Calculated properties

ReGaSi [Fdd2, no. 43] was studied in r2SCAN+rVV10, where its cell volume per atom equals 13.5 Å³ per atom.

Within r2SCAN, Ti₄AgGa₇Al₄ [Pmmm, no. 47] is found to have a heat of formation of -0.39 eV per atom.

Within HSEsol, CuIn₂₃Sb₈S₄₈ [Pm, no. 6] is found to have a bandgap calculated with spin–orbit coupling (SOC) of 0.84 eV, a theoretical density of 4.76 g/cc and an energy relative to competing phases of 57 meV per atom.

Within HSE06, OsSeS [P213] is found to have a calculated direct gap Eg^dir of 0.86 eV and a bandgap calculated with spin–orbit coupling (SOC) of 0.44 eV.

Within the study of adsorption in HSE06+D4 (starting from r2SCAN's structures), the (001) surface plane of LuCu₃O₆ [C2/m, no. 12] (slab: large) is found to have an E_ads of OH (HSE06+D4) of 1.43 eV.

Within r2SCAN, ScNbFeAl₃ [P-3m1, no. 164] is found to have a shear elastic modulus of 88 GPa and an E of 213 GPa.

Co8Se3S13 [P1] was studied in the study of a magnetic slab (r2SCAN), where its excess magnetic moment of the highest-moment element at the surface relative to the bulk equals 0.00 μB.

Y2Co7 [R-3m] was studied in r2SCAN, where its cell volume per atom equals 14.4 Å³ per atom.

Within r2SCAN+rVV10, vanadyl arsenate (VO(AsO₄)) [Pnma, no. 62] is found to have a heat of formation of -1.90 eV per atom.

Within r2SCAN+rVV10, Li₄Ag₅CuCd₄In₁₀S₂₄ [P-4, no. 81] is found to have a cell volume per atom of 23.5 Å³ per atom.

Sc₇Ni₃Zn₂ [C2/m, no. 12] was studied in r2SCAN, where its heat of formation equals -0.32 eV per atom.

BiScO₄ [P2/c, no. 13] was studied in r2SCAN, where its heat of formation equals -2.14 eV per atom.